Simulation summary

We ran one-shot HSE06 on r2SCAN+rVV10 orbitals and geometries on a Pca2_1 Hf$_{0.5}$Zr$_{0.5}$O$_2$ (110) slab in vacuum (8 cation layers) (alternating hafnium and zirconium planes, polar along c, 1 by 2 cell, both faces bare) (remark: not checked against measurements; the k-mesh can miss a band edge) and found that its electron affinity (from the bulk band edge, mean of both faces) is 1.07 eV.
When a Pca2_1 ZrO$_2$ (011) slab in vacuum (4 cation layers) (polar axis along c, 3 H$_2$O adsorbed on each surface and 1 H⁺ transferred from the positive to the negative surface per 38 Å² cell) is calculated with HSE06 on r2SCAN+rVV10 geometries (remark: not checked against measurements; some molecules are loosely bound and turn easily; sensitive to the arrangement of H; the k-mesh can miss a band edge), the electron affinity (from the bulk band edge, polarization's positive face) is 2.08 eV and the electron affinity (from the bulk band edge, polarization's negative face) is 1.98 eV.
We ran one-shot HSE06 on r2SCAN+rVV10 orbitals and geometries on a free-standing (111) film of 5 cation layers cut from polar orthorhombic (Pca21) HfO2 (polar axis c, with 3 H2O taken up on each face and 1 × (H⁺ taken off on the positive face and H⁺ added on the negative face) per 45 Å² cell) (remark: not checked against measurements; sensitive to the arrangement of H; the k-mesh can miss a band edge) and found that its electron affinity (from the bulk band edge, polarization's positive face) is 1.57 eV and its electron affinity (from the bulk band edge, polarization's negative face) is 0.60 eV.
When a free-standing (100) film of 5 cation layers cut from rutile (P42/mnm) TiO2 (bare) is calculated with r2SCAN+rVV10 (remark: not checked against measurements; the k-mesh can miss a band edge), the electron affinity (from the bulk band edge, mean of both faces) is 5.50 eV.